Computed values

Crystal	Space group	System	Theory	Remark	Result
hydrogenated silicon-rich silicon nitride (SRN, a-SiN:H, H atomic fraction 13%) represented by Si<sub>52</sub>N<sub>56</sub>H<sub>16</sub>	-	reaction Si-H + NH3 → Si-NH2 + H2 of one molecule with one Si-H bond, for a single site chosen for its low-energy transition state, bond length 1.49 Å, the Si under attack bound to 2 H and 2 N and the departing H to 1 Si	rev-vdW-DF2 on r2SCAN+rVV10 geometries	barely checked against measurements; the glass is a bond-switching model; other bonds change too; probably about 0.2 eV too low, to judge by coupled cluster on molecules	E<sub>TS</sub> (vs. free gas + empty glass) 0.75 eV; activation energy relative to the molecule's lowest-energy state next to the bond 0.93 eV
α-cristobalite SiO2(101) with 4.9 single silanols per nm²	-	reaction Y-O-H* + InMe3 → Y-O-InMe2* + CH4 (next cycle's ligand exchange; following O-H* + YCp3 → O-Y(C5H5)2* + CpH and then O-Y(C5H5)2* + H2O → O-Y(C5H5)(OH)* + CpH and then O-Y(C5H5)(OH)* + H2O → O-Y(OH)2* + CpH; the grafted Y is bonded to three O and one OH of the surface), 1.63 nm² cell	r2SCAN+rVV10	a surface group had already gained or lost an atom, unlike in the equation; the reference surface relaxed to a lower form; the starting fragment isn't quite the equation's	vacuum-aligned highest occupied eigenvalue of the slab in the final state without any gas-phase product -5.85 eV; lowest unoccupied orbital energy of the slab on the vacuum scale after the step, once any gaseous product has left -1.74 eV; change in slab dipole per cell along the outward normal from before to after the step, once any volatile product has left -0.24 e Å
[Te(C<sub>4</sub>H<sub>3</sub>O<sub>6</sub>)(OH)<sub>4</sub>]− in water	-	octahedral, singlet, ligand bound by 2 alcohol O, protonated at carboxyl O; ligand, in any protonation state: L-tartrate	ωB97M-V/SMD//B3LYP-D4 with 12 explicit outer waters	-	sum of IAO charges on the outer-shell water molecules -0.23 e
wurtzite AlN	P63mc	Be on Al's site next to Li on Al's site, charge -1, spin 1, about C1 symmetry, nucleus: Al with 4 N at 1.87 to 1.91 Å, 4.64 Å from the atom with the most spin	r2SCAN on HSE06 geometries	-	e²qQ/h of ²⁷Al 4.81 MHz; integrated spin magnetization in the atom's Voronoi volume -0.004 electrons
bare Rh(111)	-	reacted TiI4 (split into I3Ti (on Rh) and I (on Rh)), coverage 1.01 per nm²	r2SCAN on r2SCAN+rVV10 geometries	other products may be lower	Φ (with adsorbate) 4.30 eV
c-Si	-	substitutional C impurity next to a substitutional Pt impurity, lowest-energy configuration for each charge state	HSE	-	V<sub>rel</sub> (q = 0) -28.3 Å^3; rate of change of formation energy with (001) in-plane biaxial tensile strain at charge 0 218 meV/%; dE_f/dε for uniaxial stress ∥ [110] (ε > 0 in tension, q = 0, min. over orientations) 35 meV/%; dE_f/dε for uniaxial stress ∥ [110] (ε > 0 in tension, q = 0, max. over orientations) 169 meV/%
Ge dangling bond (backed by two Si and one Ge) with added OH near the interface of SiO2 on relaxed Si0.5Ge0.5(001)	-	0.5 angstroms inside the Si<sub>0.5</sub>Ge<sub>0.5</sub> from interface 2	HSE	one site in one model; the site was built around H, so may be tight; a lower structure may be missing; not checked against measurements	passivation reaction energy (negative = exothermic) with O<sub>2</sub> and H<sub>2</sub> molecules as reservoirs, E<sub>F</sub> at mid-gap of Si<sub>0.5</sub>Ge<sub>0.5</sub> -3.01 eV; passivation energy using H<sub>2</sub>O, liberating 1/2 H<sub>2</sub>, negative when exothermic, with E<sub>F</sub> at gap centre of Si<sub>0.5</sub>Ge<sub>0.5</sub> -0.39 eV
GaAs(110), with one OH on each top Ga and one H on each top As	-	etch step *Ga + *OH + HF(g) + NH3(g) → *Ga-F + H2O(g) + NH3(g) (HF turning OH into H2O, with NH3 as the proton's relay), 1.35 nm² cell	transition-state theory on rev-vdW-DF2//r2SCAN+rVV10	not checked against measurements; a lower path may exist; the products lie above the transition state; the surface is metastable, as it has a lower form	log10 k<sub>ads</sub>→TS (s⁻¹) at 25 °C, adsorbed state as reactant 8.2; log10 k<sub>ads</sub>→TS (s⁻¹) at 250 °C, adsorbed state as reactant 9.8; log10 k<sub>ads</sub>→TS (s⁻¹) at 600 °C, adsorbed state as reactant 10.6
corundum (Al<sub>2</sub>O<sub>3</sub>)	-	C substitutional on O next to a Hf substitutional on Al, charge 0, spin 1/2, about C1 symmetry, nucleus: O with 4 Al at 1.86 to 1.97 Å, 2.63 Å from the atom with the most spin	DD-PBE0 on HSE06 geometries	-	isotropic part of the ¹⁷O hyperfine tensor -25.4 MHz; uniaxial hyperfine constant b of the oxygen-17 nucleus (A∥ = a + 2b) -5.40 MHz; ¹⁷O C<sub>Q</sub> 2.19 MHz; integrated spin magnetization in the atom's Voronoi volume 0.035 electrons
Ca- and W-codoped o-HfO<sub>2</sub> (Pca2₁), Ca at 6.25% and W at 6.25% of the cation sublattice	-	zero external stress, single Hf<sub>28</sub>Ca<sub>2</sub>W<sub>2</sub>O<sub>64</sub> SQS cell, concerted ferroelectric switching via tetragonal geometry	LDA	not checked against measurements	transition-state energy for polarization switching, relative to the initial polar state 49.1 meV per formula unit; energy of the switched state referenced to the as-built state, dopants staying on the same sites -8.6 meV per formula unit; ferroelectric polarization P<sub>s</sub> along c, half of the total reversal 2P_s 56.2 μC/cm2
a-InGaZnO (In:Ga:Zn = 3:2:1)	-	O atom (bonded to 3 In and 2 Zn; 3.69 Å from the defect) at interstitial H (charge -1; as a hydroxyl; nearest metals Ga at 2.3 Å, Zn at 2.6 Å, In at 2.7 Å, Ga at 2.7 Å and Ga at 3.0 Å)	LAK on r2SCAN geometries	such values missed their lab check; a learned potential made the glass; it may ionize in a larger cell; metals trap two of the electrons, and in HSE06 such forms are almost never as stable as charge +1; the sign means little, as η is near 1	C_Q(¹⁷O) 1.19 MHz
interstitial O near the interfaces of the Si(001)/SiO<sub>2</sub>/HfO<sub>2</sub> stack	-	0.6 Å into the Si from interface 1, the upper (001) face of Si against SiO2, bonded to 2 Si at charge 0	TASK	one site in one model; shallow levels aren't counted; the defect moves or rebonds away from this site	charge state stable for all Fermi levels in the Si band gap 0.00 e